First-principles data

AuCuZn2 (space group Pmmn), Mn substituting for Cu, 1 in 8 | vdW-DF-C09 | near-Fermi-level density of states (DOS, window half-width ≈ 0.4 eV): 0.304 states/eV per atom | spin polarization P close to the Fermi level: -8.10 % | total spin moment ms of the cell: 3.594 μB | largest atomic spin magnetic moment: 3.541 μB
BaW3Se3 (space group P63/m) | optPBE-vdW (remark: doubtful) | near-Fermi-level density of states (DOS, window half-width ≈ 0.4 eV): 0.381 states/eV per atom
cubic InAu (space group Pm-3m, #221) | DFT-PBEsol | near-Fermi-level density of states (DOS, window half-width ≈ 0.4 eV): 0.403 states/eV per atom | ΔH_mix from the Im-3m end members Au and In: -121.7 meV atom⁻¹
TaMoS4 (space group P-6m2), As substituting for S (next to 3 Mo), 1 in 16 | r²SCAN+rVV10 | near-Fermi-level density of states (DOS, window half-width ≈ 0.4 eV): 0.483 states/eV per atom
SrMg2PtGe (space group I4mm), In substituting for Mg, 1 in 10 | HISS | near-Fermi-level density of states (DOS, window half-width ≈ 0.4 eV): 0.298 states/eV per atom
monoclinic NiAg₂CuIr₃ (space group Cm, #8) | BLYP | near-Fermi-level density of states (DOS, window half-width ≈ 0.4 eV): 1.070 states/eV per atom
La4Cu2O (space group I4/mmm) | SOGGA11 | near-Fermi-level density of states (DOS, window half-width ≈ 0.4 eV): 0.836 states/eV per atom
monoclinic Ba₆PdAg₅ (space group C2/m, #12) | DFT-PBEsol | near-Fermi-level density of states (DOS, window half-width ≈ 0.4 eV): 0.769 states/eV per atom